DFT results

compound & symmetry & case & method & calculated largest energy gap near the Fermi level [eV] & calculated HOMO-LUMO gap [eV] & lab value \\
\hline
Hg$_{2}$CdTe$_{3}$ & C2 & neutral Hg-on-Cd antisite (HgCd), (001) biaxial strain ε = -1.2% (indexed on the ordered crystal's axes), 24 atoms per cell & HSE06@PBE & 1.023 & 1.023 & - \\
ThO$_{2}$ & Pnma & - & DFT-LDA & 3.397 & 3.397 & ThO2 (Fm-3m): optical gap 6.0 eV (approximate value) \\